DFT results

Mg2Mn2S3Te (R3m, No. 160) / PET-OMat-S (machine-learned potential) (remark: without LO-TO splitting) / highest zone-center phonon: 355 cm⁻¹
HfZrVS6 (P312, No. 149) / rMGGAC / magnetic moment: 0.11 μB per atom
PdInSb4 (P4/mmm, No. 123), in the PdAgSb4 lattice / r2SCAN+rVV10 / density of states within about 0.2 eV of the Fermi level: 0.505 states/eV per atom
KSmSe2 (R-3m), +2% uniaxial strain along [11-20] / HSE / magnetic moment: 1.25 μB per atom
TiRuAl (Amm2) / PET-OMAD-S (machine-learned potential) / lowest optical phonon at the zone centre (negative if imaginary): -45.52 cm⁻¹
scheelite-type ScVO4 (I41/a), -1.6% uniaxial strain along [110] / PET-OMat-S (machine-learned potential) / energy relative to the unstrained cell: 0.332 meV/atom / uniaxial stress, positive in tension: -0.623 GPa
DyRu2Pb2 (I4/mmm, No. 139) / GGA-PBEsol / formation energy: 0.19 eV per atom
La4BiS7 (P-4m2, No. 115), 2 GPa / r²SCAN / lattice constant a: 4.081 Å / lattice constant c: 17.01 Å / density: 5.798 g/cm³ / mean distance to the nearest neighbour: 2.892 Å / shortest distance from Bi to its first shell of neighbours: 2.885 Å / longest distance from Bi to its first shell of neighbours: 2.885 Å